r²SCAN predicts that orthorhombic K$_{2}$CaH$_{3}$F (space group Immm) (+1% biaxial strain in the (001) plane, other dimensions held) has a frequency of the lowest Γ-point optical mode (negative values denote imaginary frequencies) of 66.52 cm⁻¹. r2SCAN+SOC gives cubic Hg$_{3}$PtSn$_{8}$ (space group Pm$\bar{3}$m) (on the lattice of Zn3PtSn8) a calculated bandgap energy of 0.00 eV.